Simulation summary

TiSi2 (Cmcm), dissolved Sb, rich limits set by the pure elements or spontaneous vacancies, ignoring other compounds
functional: optB86b-vdW on r2SCAN geometries
remark: the same calculation in r2SCAN missed its lab check
Ti-rich equilibrium activation enthalpy of diffusion via V_Si, with its most stable site as the zero of energy: 0.33 eV
equilibrium activation energy Q for diffusion via Si vacancies in the Si-rich limit, measured from its lowest-energy site: 1.18 eV